DFT results

Formula & Space group & Method & Mean atomic volume [A^3/atom] \\
\hline
La$_3$Fe$_5$O$_{12}$ garnet & - & r2SCAN+U & 13.0 \\
ordered BaHf$_{0.5}$Zr$_{0.5}$O$_3$ & Fm$\bar{3}$m & r2SCAN & 14.7 \\